DFT results

wurtzite GaN (P63mc), Be on Ga's site next to interstitial F, charge 0, atom: Be with 1 F at 1.62 Å and 3 N at 1.72 to 1.79 Å, part of the defect by PBEsol ΔSCF on r²SCAN geometries (remark: such values missed their lab check, which had only other elements) -> Be 1s core-level binding energy shift relative to substitutional Be on the Ga site in charge state -1 0.81 eV